Computed values

Within DFT-r2SCAN, Al7Tl3S12 (P21, #4) is found to have an elastic constant (C11) of 47.8 GPa, an elastic constant (C12) of 13.4 GPa, an elastic constant (C13) of 13.1 GPa, an elastic constant (C22) of 45.5 GPa, an elastic constant (C23) of 17.4 GPa and an elastic constant (C33) of 44.5 GPa.
BaCuPdF6 (C2) was studied in DFT-r2SCAN, where its elastic constant (C44) equals 26.8 GPa, its elastic constant (C55) equals 26.7 GPa, its elastic constant (C66) equals 5.7 GPa, its elastic constant (C15) equals 7.8 GPa, its elastic constant (C25) equals -9.8 GPa and its elastic constant (C35) equals 3.1 GPa.